Computed values

formula	space group	case	theory	remark	calculated electronic band gap [eV]	measured
Al2AsP	R3m	2 + 2 superlattice	GW (G0W0@PBEsol)	-	1.97	-
fluorite-type cobalt disilicide	-	-	DFT (PBEsol)	-	0.00	-
InNaO	P4/mmm	-	TPSS	-	0.00	-
zinc-blende gallium arsenide	F4̄3m	-	PBEsol0	-	1.50	band gap = 1.43 eV (bulk)
Zr₂CoP	P2₁/m	-	DFT (PBEsol)	-	0.00	-
AlGaPSb	Pm	(2,2) superlattice	DFT (r2SCAN)	doubtful: so small a gap may close between the k-points	0.08	-
In2GaAlAs2P2	Pmm2	1 + 1 superlattice	DFT (PBEsol)	-	0.77	-
CsAgO	Cmcm	-	r2SCAN+D3(BJ)	-	1.62	-
YLuO3	P3m1	1 + 1 superlattice	DFT (PBE)	-	4.26	-
HfSTe	-	sheet	PBE+D3(BJ)	doubtful: the gap is so narrow that the bands may be crossed or inverted	0.06	-
Zn₂TeS	Cm	-	DFT (r2SCAN)	-	1.40	ZnS0.5Te0.5 (alloy): band gap = 2.36 eV
Sb₄S₂TeSeI₄	Pm	(1,1) superlattice	PBE0@PBE	-	2.32	-
PbSnSSe	P4/mmm	-	LDA (VWN)	-	0.00	-
MoWS₃Se	P3m1	(1,1) superlattice	PBE0@PBE	-	1.86	-
MoWO₆	Fm3̄m	(1,1) superlattice	HSE06@PBE	-	1.77	-
SnS2	-	sheet, two layers, parallel, S over a deeper S	r2SCAN+rVV10	-	1.81	-
SnSTe	-	sheet, two layers, parallel, Te over Sn	r2SCAN+D3(BJ)	-	0.00	-
SrLaPd4Ge4	P4/mmm	1 + 1 superlattice	DFT (r2SCAN)	-	0.00	-
Hf₂N₂IBr	-	two-dimensional crystal, parallel bilayer, I-on-Br stacking	DFT-LDA	-	0.54	-
niobium disulfide	-	two-dimensional crystal, bilayer, one layer rotated by 180°, S directly above Nb	rVV10	-	0.00	-
Zn4S2TeSe	P-4m2	2 + 2 superlattice	HSE06@PBE	-	1.78	-
ScInGa₂O₆	R3	(1,1) superlattice	DFT (PBEsol)	-	2.77	-
CaCl2-type calcium bromide	Pnnm	-	PBE0@PBE	-	6.66	-
HgZnSSe	R3m	-	PBE+D4	-	0.26	-
In₂GaAlAs₄	P4̄m2	-	DFT (PBEsol)	-	0.25	-
molybdenum disulfide	-	two-dimensional crystal, parallel-stacked bilayer with S in the hollow position	MS2	-	1.27	-
RhPt	P4/mmm	(3,3) superlattice	PW91	-	0.00	-
Cs₄LiAgBi₂	C2/m	(1,1) superlattice	LDA (VWN)	-	0.48	-
lead bromide	-	two-dimensional crystal, bilayer, one layer rotated by 180°, Br directly above Pb	DFT (r2SCAN)	-	3.15	-
Bi₃N₄	-	two-dimensional crystal, bilayer, parallel stacking, N above subsurface N	PBE+D3(BJ)	-	0.00	-
Zr2Ti2NbWN6	P3m1	2 + 2 superlattice	DFT (r2SCAN)	-	0.00	-
titanium ditelluride	-	two-dimensional crystal	DFT-LDA	-	0.00	-